When anatase TiO2 with 2 Ga for Ti and 1 W for Ti in 8 formula units (lowest arrangement found, stress-free, space group Cm) is calculated with r2SCAN+rVV10 (remark: not checked against measurements), the fractional contribution of oxygen to the valence band edge is 0.96 and the fractional contribution of titanium to the conduction band edge is 0.97. We ran r2SCAN+rVV10 on anatase TiO2 ((100) film at +2% biaxial strain, space group Imma) (remark: not checked against measurements) and found that its fractional contribution of oxygen to the valence band edge is 0.98 and its fractional contribution of titanium to the conduction band edge is 0.98.